Compound, Space group, Case, Method, Result, observed
zinc-blende GeSi, "F-43m, #216", -, PBE, computed widest DOS gap near the Fermi level EF 0.672 eV; computed E_LUMO − E_HOMO 0.672 eV, "Si0.5Ge0.5 (alloy, amorphous): optical gap = 1.43 eV (film, hydrogenated a-Si,Ge:H, about 50 at.% Ge, magnetron sputtered, Tauc plot)"
tetragonal HfO₂(1 0 0) surface, -, 8.9 Å slab, PBEsol, specific surface energy 1.6 J m-2, -
CrMo3C2N2, P-3m1, "(11-20) surface, 4.2 Å film", PBEsol, computed electronic band gap 0.0 eV, -
hexagonal CuSbSr, "P6₃/mmc, #194", "V_Sr[0], cell size N_atoms = 24", LDA, N(E) within ~0.4 eV of EF 0.354 states/eV per atom, -